Computed values

Q: What does RPBE + harmonic transition-state theory on rescaled rev-vdW-DF2 geometries and vibrations give for near-surface diffusion of atomic B into the Cu(110) slab (1.8 B atoms/nm², from its most stable site on the surface to that up to 2.15 Å deep) (remark: not checked against measurements; the saddle leads to a state with a displaced host atom)?
A: The log10 k (k in s⁻¹) at 200 °C is 10.5, the log10 k (k in s⁻¹) at 300 °C is 10.9 and the log10 k (k in s⁻¹) at 400 °C is 11.2.